First-principles data

gaseous GaF2, name: gallium difluoride
functional: ωB97M-V//ωB97X-D3(BJ)
remark: not checked against measurements
vertical ionization potential: 10.50 eV
adiabatic ionization potential: 9.26 eV
EA (vertical): 2.47 eV
EA_ad: 2.93 eV
VDE (anion): 3.34 eV

gaseous GaMe2(SiCl3), name: dimethyl(trichlorosilyl)gallium
functional: r2SCAN-D4//ωB97X-D3(BJ)
remark: not checked against measurements
vertical ionization potential: 8.97 eV
adiabatic ionization potential: 8.22 eV
EA (vertical): 0.61 eV
EA_ad: 1.19 eV
VDE (anion): 2.00 eV